DFT results

formula	space group	system	theory	result
Ruddlesden–Popper Sr3Ti2O7	I4/mmm	Mg on Ti's site	the study of a defect (r2SCAN, against HSE06's band edges, with one trapped carrier's self-interaction removed)	defect's formation energy in mid-gap, under the growth that favours it 0.25 eV
FeAs3O6	Cmc21	-	r2SCAN+U	energy of formation -1.24 eV/atom
TcRu3	P63/mmc	(0001) surface	DFT-r2SCAN	adsorption energy of H2O by r2SCAN -0.64 eV; adsorption energy of NH3 by r2SCAN -1.10 eV; adsorption energy of H2O less that of NH3 by r2SCAN 0.455 eV
BiGaO4	P2/c	-	DFT-HSE06	computed least direct gap 1.18 eV; computed band gap with spin-orbit coupling 1.16 eV
Ni3Si2Y	C2/m	-	DFT-r2SCAN	volume 13.9 Å³/atom
NbMoB	Cmcm	(101) surface	DFT-r2SCAN	work function 4.53 eV
TiCuIn	Cmcm	-	DFT-r2SCAN	density 7.65 g/cm³; energy above competing phases 43 meV/atom; cohesive energy 3.83 eV/atom; states at Fermi level 0.47 per eV per atom
In3Mg13	P-6m2	-	DFT-r2SCAN	bulk modulus 43 GPa